Computed values

formula  space group  case  theory  remark  result
tetragonal Co₆MoAl  P4/mmm  -  DFT-PBEsol  -  near-Fermi-level density of states (DOS, window half-width ≈ 0.2 eV) 1.146 states/eV per atom; spin polarization near the Fermi level -17.75 %; largest local magnetic moment (spin contribution) 0.321 Bohr magnetons
hexagonal HfCdRb₂Se₄  P-6m2  -  rev-vdW-DF2  -  near-Fermi-level density of states (DOS, window half-width ≈ 0.2 eV) 0.545 states/eV per atom
hexagonal MoNbSe₄  P-6m2  -3.6% biaxial strain parallel to (0001)  rev-vdW-DF2  -  near-Fermi-level density of states (DOS, window half-width ≈ 0.2 eV) 0.545 states/eV per atom; elastic strain energy 36.59 meV atom⁻¹; direction-averaged in-plane stress σ_ip (positive for tension) -7.969 GPa
hexagonal MnTe  P6₃/mmc  +2.4% biaxial strain parallel to (0001)  DFT (LDA)  doubtful  near-Fermi-level density of states (DOS, window half-width ≈ 0.2 eV) 0.257 states/eV per atom